First-principles data

We ran r²SCAN on LaMg2AuGe [I4mm] and found that its E_f is -0.73 eV per atom.
When CaAg4In2Ga [R-3m] is calculated with r²SCAN, the asymmetry parameter of the electric field gradient at Ga is 0.00, the magnitude of the Ga quadrupole coupling constant is 4.15 MHz and the highest Ga NQR frequency is 2.07 MHz.
When ordered IrGa0.5Al0.5 [Fm-3m] is calculated with r²SCAN, the Ir 5d orbital occupancy per atom is 8.1, the centroid of the occupied Ir 5d PDOS (EF = 0) is -4.11 eV, the Ga 4s orbital occupancy per atom is 0.9, the centroid of the occupied Ga 4s PDOS (EF = 0) is -9.38 eV, the Ga 4p orbital occupancy per atom is 2.2 and the centroid of the occupied Ga 4p PDOS (EF = 0) is -5.92 eV.
We ran r²SCAN on Ca3Au8Bi [P3m1] and found that its calculated band gap including spin-orbit coupling is 0.00 eV.
When MgIrZnSi [P6_3mc] is calculated with r²SCAN, the ε1 at 633 nm is 4.9 and the imaginary dielectric function ε2(633 nm) is 12.
When C2H5N4O3PZn [P2_1/c] is calculated with r²SCAN+rVV10, the Zn 3d orbital occupancy per atom is 9.9, the mean energy of the filled zinc 3d states measured from the valence band edge is -4.21 eV, the C 2p orbital occupancy per atom is 2.0, the mean energy of the filled carbon 2p states measured from the valence band edge is -5.29 eV, the P 3p orbital occupancy per atom is 1.5 and the mean energy of the filled phosphorus 3p states measured from the valence band edge is -5.50 eV.
We ran r²SCAN on Cu5Al [Amm2] and found that its mean Bader charge on copper atoms is -0.29 e and its mean Bader charge on aluminum atoms is 1.45 e.
When barium diselenite (BaSe2O5) [P2_1/c] is calculated with r²SCAN, the shear modulus is 20.5 GPa, the E is 52.2 GPa, the lateral contraction ratio ν is 0.27, the density ρ is 4.74 g/cc, the K is 37.9 GPa and the universal anisotropy index A^U is 0.48.
We ran r²SCAN on Na2YPuO6 [R3] and found that its Pu–O nearest-neighbor distance is 2.00 angstrom, its Y–O nearest-neighbor distance is 2.23 angstrom and its Na–O nearest-neighbor distance is 2.34 angstrom.
When MOF-76 (C9H3DyO6) is calculated with r²SCAN+rVV10, the mean Bader basin volume V_Bader of Dy is 13.8 Å^3, the mean Bader basin volume V_Bader of H is 6.0 Å^3, the mean Bader basin volume V_Bader of C is 9.0 Å^3 and the mean Bader basin volume V_Bader of O is 16.1 Å^3.
When AcCoAsO6 [C2] is calculated with r²SCAN+U, the magnitude of the Co spin magnetic moment with spin-orbit coupling is 0.93 μB.
We ran r²SCAN on La2CuGaAl6 [P4mm] and found that its R(450 nm) is 56 %, its R(550 nm) is 60 %, its R(633 nm) is 61 % and its R(650 nm) is 61 %.
We ran r²SCAN on Nb3WMn4 [Pmmm] and found that its resistivity–mean free path product along the worst axis is 15.3 ×10⁻¹⁶ Ω m².
When La4Rh7Bi6 [Im-3m] is calculated with r²SCAN, the imaginary dielectric function ε2 (interband only) at 3 eV is 12 and the imaginary dielectric function ε2 (interband only) at 5 eV is 11.
When sodium orthosilicate (Na4SiO4) [P-1] is calculated with r²SCAN, the electron DOS effective mass is 0.48 mₑ, the CB effective density of states at room temperature is 8.3e+18 cm^-3, the energy separation to the next conduction band is 1.80 eV, the hole mass is 18 mₑ, the density of states effective mass of holes is 16 mₑ and the effective DOS Nv (T = 300 K) is 1.6e+21 cm^-3.
We ran r²SCAN+rVV10 on Ba2MnSe3 [Pnma] and found that its calculated smallest direct gap is 1.87 eV.